Q: What does PBEsol give for a (110) slab of SiGeO4 (C222_1, no. 20) (t_film = 15.0 Å)?
A: The distance between the top and bottom atomic planes of the slab is 13.83 Å and the shortest nearest-neighbor distance is 1.613 Å.

Task: estimate the PBE result for a (11-20) slab of Cs2HF (R-3m, no. 166) (t_film = 8.8 Å).
Answer: distance between the top and bottom atomic planes of the slab 6.601 Å and shortest nearest-neighbor distance 2.830 Å

Q: What does PBE give for a (11-20) slab of KRbH2 (R-3m, no. 166) (t_film = 6.2 Å)?
A: The distance between the top and bottom atomic planes of the slab is 4.170 Å and the shortest nearest-neighbor distance is 2.789 Å.

Q: What does PBE give for the (110) surface of VCo2Sn (Fm-3m) (4.3 Å film)?
A: The distance between the top and bottom atomic planes of the slab is 2.921 Å.